Compound & Space group & Theory & Result \\
\hline
Ca$_2$CrTaO$_6$ & C2/m & r²SCAN+U shifted to the HSE06 gap & refractive index at 589 nm nearly normal to the ac plane 2.11; RI at 589 nm (almost normal to the bc plane) 2.11; refractive index at 10° from [001] at a wavelength of 589 nm 2.13 \\
NpTi$_2$O$_6$ & C2/m & r²SCAN+U & Bader volume averaged over Np sites 16.2 Å3; Bader volume averaged over Ti sites 6.9 Å3; Bader volume averaged over O sites 13.7 Å3 \\
Pt$_2$Ag$_3$Au$_4$ & C2/m & DFT (r2SCAN) & Bader volume averaged over Pt sites 17.8 Å3; Bader volume averaged over Ag sites 14.9 Å3; Bader volume averaged over Au sites 17.8 Å3 \\
Cs$_2$KRuF$_6$ & Fm$\bar{3}$m & DFT (r2SCAN) & n-type DOS effective mass 7.2 m0; conduction-band effective DOS at room temperature 4.9e+20 cm^-3; gap to the next-higher conduction band in the same spin channel 1.73 eV; separation between the spin-up and spin-down conduction band minima 1.58 eV; hole effective mass 28 m0; DOS effective mass m*$_{DOS}$ (holes) 22 m0 \\
MnFeGa & Pnma & DFT (r2SCAN) & Drude plasma energy ħΩ_p 3.15 eV; root-mean-square Fermi velocity 3.18 ×10⁵ m/s; resistivity–mean free path product (ρλ) 16.9 ×10⁻¹⁶ Ω m²; smallest intraband plasma frequency 2.17 eV; Drude plasma energy (maximum over directions) 4.45 eV; resistivity–mean free path product along the best axis 8.73 ×10⁻¹⁶ Ω m² \\
TiRuGa & I4mm & DFT (r2SCAN) & atomic volume 14.6 Å^3/atom \\
ordered CaMg$_{1.5}$Cd$_{0.5}$ & P6$_3$/mmc & DFT (r2SCAN) & volume-normalised absorption cross-section of a small spherical particle in water over 400–700 nm 27 μm²/μm³; volume-normalised absorption cross-section of a small spherical particle in water over 700–1350 nm 3.2 μm²/μm³ \\
Cr$_2$O(PO$_4$)$_2$ & Pnma & r²SCAN+U & logarithmic volume derivative of the magnetic moment 0.57; incompressibility K 82.1 GPa \\
NiRuRh$_2$ & I4/mmm & DFT (r2SCAN) & formation energy 0.06 eV/atom \\
YNi$_2$Si$_3$ & I4/mmm & DFT (r2SCAN) & Bader volume averaged over Y sites 14.0 Å3; Bader volume averaged over Ni sites 14.5 Å3; Bader volume averaged over Si sites 15.7 Å3 \\
BaBe2MnF8 & C2/m & r²SCAN+U shifted to the HSE06 gap & refractive index along the a axis at 589 nm 1.42; refractive index n$_b$ at 589 nm 1.42; n(589 nm, E ⊥ ab) 1.43 \\
CuIrS$_2$ & P1 & DFT (r2SCAN) & formation energy relative to the convex hull 88 meV/atom; atomisation energy per atom 4.58 eV/atom; mass per unit volume 7.95 g/cm³; formation energy with SOC -0.346 eV/atom \\